DFT results

crystal; case; method; remark; film energy relative to the bulk hexagonal (P-3m1) phase and free H2O molecules at 0 K [meV per cation]
a free-standing (10-10) film of 4 cation layers cut from hexagonal (P-3m1) La2O3; indexed on a 3.9 × 3.9 × 6.1 Å cell, 2×1 cell, with 5 H2O taken up on each face per 48 Å² cell; r²SCAN+rVV10; not checked against measurements; -426.6